rhombohedral Sn₂LiNaBr₆ [R3, no. 146], Pb substitutional on Sn (site 1 of 2), 1 in every 6 substituted by r2SCAN+rVV10 -> theoretical max. energy gap near EF 2.879 eV, theoretical energy of the lowest unoccupied state relative to the highest occupied state 2.879 eV
cubic InAlPd₆ [Fm3̄m, no. 225] by DFT-HSE06 -> bulk modulus B 162 GPa
tetragonal InIrY₂ [P4/mmm, no. 123] by r2SCAN+SOC -> DOS near EF (about ±0.4 eV) 0.522 states/eV per atom
monoclinic Sb₂OSTe [C2/m, no. 12] by r2SCAN+D3(BJ) -> formation energy per atom -0.64 eV per atom
tetragonal CuCo₂Ti₂ [P4/mbm, no. 127] by PET-OMat-S (machine-learned potential) -> bulk modulus B 153 GPa
tetragonal magnesium tantalate [P4₂/mnm, no. 136], Re substitutional on Ta, 1 in every 8 substituted by TASK -> net μ_spin per cell 2.001 μB, maximum site-projected spin moment 1.815 μB
ZnN6 [P1], Ni substituting for Zn, 1 in 4 by DFT (LDA) (remark: doubtful) -> theoretical max. energy gap near EF 1.316 eV
orthorhombic NiEuSi₂ [Cmcm, no. 63], Sr substitutional on Eu, 1 in every 8 substituted by DFT-r2SCAN (remark: not the ground state) -> substitution energy 0.75 eV
tetragonal W₅Ta₃ [P4/mmm, no. 123] by r2SCAN+SOC (remark: doubtful: it includes the strain energy of another functional's geometry) -> formation energy per atom -0.11 eV per atom
monoclinic Mo₂SeTe₃ [P2/m, no. 10], P substitutional on Se, 1 in every 4 substituted by r2SCAN+rVV10 (remark: doubtful) -> substitution energy 1.12 eV
Sr3Rh2Cu [R-3c], neutral Rh vacancy, 24-atom cell by MS-B86bl -> DOS near EF (about ±0.4 eV) 0.564 states/eV per atom
tetragonal InCuCl₄ [I4̄, no. 82] by PET-OMAD-S (machine-learned potential) (remark: doubtful: it relaxed to a cell whose proportions differ from the given one's by over 8%) -> formation energy per atom -0.86 eV per atom
In3PAs2 [P21], neutral In vacancy (site 2 of 3), 24-atom cell, from the pure elements by DFT-HSE06 (remark: doubtful: it includes the strain energy of another functional's geometry) -> energy of formation 4.80 eV
hexagonal gallium(III) sulfide, Bi substitutional on S (site 3 of 3), 1 in every 18 substituted by DFT (LDA) -> net μ_spin per cell 0.989 μB, maximum site-projected spin moment 0.241 μB
trigonal V₂NbS₆ [P3̄1m, no. 162] by LDA+SOC -> DOS near EF (about ±0.4 eV) 0.710 states/eV per atom, maximum site-projected spin moment 0.418 μB, maximum absolute m_orb over all atomic sites 0.006 μB
monoclinic Cu₂Pd₆V [C2/m, no. 12] by DFT-PBEsol -> mean Cu–neighbor distance (12 nearest neighbors) 2.676 Å
hexagonal MoTa₂N₃ [P6̄m2, no. 187], neutral vacancy on the Mo sublattice, 24-atom simulation cell by DFT-HSE06 -> DOS near EF (about ±0.4 eV) 0.220 states/eV per atom
NaSnF2Br [P21/m], (001) surface, 7.7 Å film by DFT-HSE06 -> theoretical Eg (direct) 4.604 eV
trigonal AlIn₃N₃P(112̄0) surface [P3m1, no. 156], d_slab = 5.3 Å by DFT-r2SCAN -> average nearest-neighbour interatomic distance 2.059 Å, distance between the top and bottom atomic planes of the slab 4.779 Å, shortest interatomic distance 1.791 Å
hexagonal hafnium nitride(101̄0) surface [P6₃/mmc, no. 194], d_slab = 10.8 Å by DFT-PBEsol -> work function φ 3.82 eV [lab value: HfN (Fm-3m): work function = 3.7 eV]
cubic W₄NbZr [F4̄3m, no. 216] by MS-PBEl -> DOS near EF (about ±0.4 eV) 0.587 states/eV per atom
cubic GaCoIrSc [F4̄3m, no. 216] by DFT-r2SCAN -> DOS near EF (about ±0.2 eV) 0.225 states/eV per atom, average band velocity magnitude at EF 3.150 10⁵ m/s, GH 93.04 GPa, Young's modulus (Voigt–Reuss–Hill average) 239.2 GPa, C11 288.4 GPa, C12 134.5 GPa
trigonal MgCa₂O₃ [P3̄m1, no. 164] by DFT-PBEsol -> frequency of the lowest Γ-point optical mode (negative values denote imaginary frequencies) 162.4 cm^-1
Cu2FeAlO4 [P-3m1], (11-20) surface, 5.6 Å film by PET-OMat-S (machine-learned potential) -> specific surface energy 1.05 J/m^2
orthorhombic VTiO₄(010) surface [Imm2, no. 44], d_slab = 9.4 Å by DFT-HSE06 -> theoretical energy gap 1.41 eV
TaPd [P4/nmm], Bi substituting for Pd, 1 in 16 by BEEF-vdW -> DOS near EF (about ±0.4 eV) 0.708 states/eV per atom
tetragonal Cu₈Ni [I4/mmm, no. 139] by MEAM (force field) -> bulk modulus B 147 GPa
chalcopyrite ZnSnP2 [I-42d], Cu substituting for Zn, 1 in 8 by DFT-HSE06 -> theoretical max. energy gap near EF 1.491 eV, theoretical energy of the lowest unoccupied state relative to the highest occupied state 0.000 eV [lab value: undoped ZnSnP2 (I-42d): band gap = 1.62 eV]
orthorhombic Mo₂Ag₃CuTe₈ [F222, no. 22] by SevenNet-0 (machine-learned potential) (remark: doubtful: it includes the strain energy of another functional's geometry) -> formation energy per atom -0.06 eV per atom
La4Sc, (110) film, about 8 Å thick ({100} on the underlying cubic axes) by HISS -> DOS near EF (about ±0.2 eV) 1.381 states/eV per atom
MoWS₄, neutral vacancy on the Mo sublattice in a sheet, 24-atom simulation cell, with respect to the elemental phases by PET-OMAD-S+D3(BJ) (machine-learned potential) -> energy of formation 6.23 eV
tetragonal Sr₄Ba₅(100) surface [I4/mmm, no. 139], d_slab = 21.5 Å by DFT-HSE06 -> DOS near EF (about ±0.2 eV) 1.158 states/eV per atom